DFT results

formula; symmetry; case; method; remark; result
HfTaWMo; Pmmm; on the lattice of TiTaWMo; r²SCAN; -; electron-phonon resistivity at 300 K 11 uOhm cm
Al3P2As; I-4m2, #119; +1% isotropic strain within the (001) plane; GGA-PBEsol; -; "E(ε) − E(0) 1.541 meV/atom; mean biaxial stress (tension positive) 1.165 GPa"
Zr2As; I4/mmm, #139; +2% [001] uniaxial strain, lateral dimensions fixed; HSE; -; theoretical band gap E_g 0.0 eV
TaTiN2; P-3m1, #164; -; r²SCAN; -; formation enthalpy -1.4 eV atom⁻¹
W2YCsO8; P-3m1, #164; -; GGA-PBEsol; -; "G_Hill 13.35 GPa; E_VRH 33.57 GPa; c11 61.72 GPa; c12 28.29 GPa; c13 9.98 GPa"
Ba3B2Hf3O12; P-62m, #189; -; HSE; -; theoretical band gap E_g 5.3 eV
TeS2; R-3m, #166; -1% isotropic strain within the (0001) plane; vdW-DF3-opt2; -; "E(ε) − E(0) 1.682 meV/atom; mean biaxial stress (tension positive) -1.095 GPa"
Cd3ZnMg2Se3Te3; Cm, #8; -; GGA-PBEsol; -; bulk modulus B_0 44 GPa
ordered Ga0.5Al0.5As; P2/m, #10; -; LDA; doubtful: the gap is so narrow that the bands may be crossed or inverted; theoretical minimum direct energy gap 0.195 eV
CdNaKS2; P2/c, #13; fixed KAgCdS2 cell; GGA-PBEsol; -; "lowest zone-center optical phonon frequency (negative if imaginary) -72.21 cm-1; orientationally averaged electronic relative permittivity ε_r,∞ 4.595; direction-averaged n(0) 2.144"
InGeAlTe3; P3m1; -; LDA; -; atomic volume 26 Å³/atom
GeSi11; Pmm2, #25; -; LDA; -; "polycrystalline longitudinal sound velocity 8.203 km s⁻¹; transverse elastic wave velocity in the polycrystal 4.853 km s⁻¹; Debye temperature Θ_D from the average sound velocity 590.2 K"
Cu3Sc2Mg2; R-3m, #166; -; GGA-PBEsol; -; bulk modulus B_0 71 GPa
LiK2Sb; F-43m, #216; -; GGA-PBEsol; -; "density ρ 2.916 g cm⁻³; average nearest-neighbor distance 3.370 Å; lattice parameter along the a axis 7.782 Å; average nearest-neighbor distance at the 8-coordinate K site 3.370 Å"
Na2RbH3; Immm, #71; -; MACE-MPA-0 (machine-learned potential); -; atomic volume 18 Å³/atom
PtTa2Zr2; I4/mmm, #139; -; LDA; -; atomic volume 18 Å³/atom
In2GeS; R-3m, #166; -; r²SCAN+SOC; -; formation enthalpy -0.2 eV atom⁻¹
In2CaO4; Cmcm, #63; +0.5% isotropic strain within the (100) plane; GGA-PBEsol; -; "E(ε) − E(0) 0.605 meV/atom; mean biaxial stress (tension positive) 1.533 GPa"
Zr2HfS3Se3; P3m1, #156; -; HSE06+D3(BJ); -; atomic volume 23 Å³/atom
InCd2NaSe3S; Cm, #8; -; GGA-PBEsol; -; bulk modulus B_0 42 GPa
GaTi2N; P63/mmc, #194; -; GGA-PBEsol; -; electron-phonon resistivity at 300 K 20 uOhm cm
GaAl2PAs2; Immm; -; PET-OMat-S (machine-learned potential); -; "G_Hill 35.76 GPa; E_VRH 93.37 GPa; Poisson's ratio from the Hill-averaged bulk and shear moduli 0.305; polycrystalline longitudinal sound velocity 5.250 km s⁻¹; transverse elastic wave velocity in the polycrystal 2.779 km s⁻¹; Debye temperature Θ_D from the average sound velocity 351.6 K"
Cs2SeCl4Br2; I4/mmm; -; r²SCAN; -; "density ρ 3.636 g cm⁻³; average nearest-neighbor distance 2.752 Å; lattice parameter along the a axis 7.570 Å; c-axis length 10.30 Å; average nearest-neighbor distance at the 6-coordinate Se site 2.482 Å"
RbBr3; P-1, #2; -; GGA-PBEsol; -; lowest zone-center optical phonon frequency (negative if imaginary) 18.96 cm-1
Zn3Be2S4Se; I-4m2, #119; -; GGA-PBEsol; -; formation enthalpy -0.9 eV atom⁻¹
Ni4PdSc; F-43m, #216; -; SG4; -; lowest zone-center optical phonon frequency (negative if imaginary) 124.2 cm-1
Al2Ti3; R-3m, #166; -; HSE03; -; theoretical band gap E_g 0.0 eV
ordered Hg0.5Zn0.5S0.5Se0.5; P3m1, #156; +2% isotropic strain within the (0001) plane; r²SCAN; -; atomic volume 25 Å³/atom
Cr3N; P6322, #182; -4.5% isotropic strain within the (0001) plane; PET-OMat-S (machine-learned potential); -; atomic volume 10 Å³/atom
wurtzite CdTe; -; -0.5% strain applied along the [0001] axis; CHGNet 0.3.0 (machine-learned potential); -; "E(ε) − E(0) 0.056 meV/atom; uniaxial stress (tension positive) -0.085 GPa"
In2Hg2Sr; I4/mmm, #139; -; MACE-MPA-0 (machine-learned potential); -; atomic volume 29 Å³/atom
PbOsTaLi; F-43m, #216; -; PET-OMat-S (machine-learned potential); -; "lowest zone-center optical phonon frequency (negative if imaginary) 130.9 cm-1; Tr(κ_L)/3 at 300 K 6.726 W/(m K); directionally averaged lattice thermal conductivity at 300 K without isotope scattering 6.764 W/(m K)"